formula & symmetry & functional & result \\
\hline
WV4O13 & Pmm2 & DFT-PBEsol & density 4.32 g/cm3 \\
TcO(SO4) & C2/c & DFT-r2SCAN & magnetic moment per atom 0.43 μ_B/atom \\